Simulation summary

crystal; symmetry; functional; remark; mixing energy relative to AuCoO₂ and NaCoO₂ in the P63/mmc structure [meV/atom]
orthorhombic AuCo₄Na₃O₈; Imm2, #44; DFT-HSE06; doubtful: the cell and its end members may not have kept one structure; 42.82